According to HSE06-D3(BJ)//r²SCAN+rVV10, the reaction O-H* + TiCl4 → O-TiCl3* + HCl (first ligand exchange) on 4H-SiC(0001), with one OH on each top Si atom (0.98 nm² cell) (remark: on the hexagonally stacked one of this polytype's two terraces) has an E_LUMO of the reacted slab vs. vacuum (any gas-phase product removed) of -4.28 eV. At the HSE06-D3(BJ)//r²SCAN+rVV10 level, the reaction Zn(C2H5)2(g) + H* → ZnC2H5* + C2H6(g) (exchange with a surface group; the molecule's C atom bonds to the surface group's H atom, and the rest of the molecule stays on the surface) at a surface P atom on H-covered GaP(001)-2×2 (one H on each dimer, 1.18 nm² cell) (remark: its k-points omit Γ, so the gap may be too wide) shows an E_LUMO of the reacted slab vs. vacuum (any gas-phase product removed) of -2.71 eV. At the r²SCAN+rVV10 level, the etch step (*Ge)SiHF2 → *GeH + SiF2(g) (SiF2 leaving) on slab of Ge(111) whose top-layer atoms are each capped with one H (A_cell = 1.25 nm²) (remark: its k-points omit Γ, so the gap may be too wide) shows a slab LUMO energy vs. vacuum after reaction, with any gas-phase product removed of -3.21 eV. According to r²SCAN+rVV10, the etch step (*O)SiF3 + *Si-F → *O-*Si + SiF4(g) (SiF4 leaving, with a neighbour's F; once the site has reacted with 1 HF) on F-terminated α-quartz SiO2(0001) (9.7 F/nm²) (A_cell = 1.44 nm²) (remark: one edge is a state of the slab's back) has a slab LUMO energy vs. vacuum after reaction, with any gas-phase product removed of -2.57 eV.